First-principles data

formula & case & theory & remark & non-dissociative adsorption energy (negative if bound) [eV] \\
\hline
OH-terminated amorphous SiO2 (4.1 groups/nm²) with Mo(CO)5* from Mo(CO)6 adsorption (CO given off as the byproduct) & H2 adsorbed, surface cell area 1.45 nm² & r²SCAN+rVV10 & not checked against measurements; one patch of a glass that a learned potential made; the slab has a lower form & -0.07 \\
pristine W(110) & tetrakis(dimethylamido)hafnium adsorbed on a full inhibitor layer of ethanol (bound by EtOH → C2H5O* + ½ H2; 6.7 per nm²), less one molecule per cell,, surface cell area 1.48 nm² & r²SCAN+rVV10 & not checked against measurements; the reference layer relaxed to a lower form & -0.71 \\
bare Ru(0001) & TiI4 adsorbed, 1.01 nm² cell & r²SCAN+rVV10 & - & -5.65 \\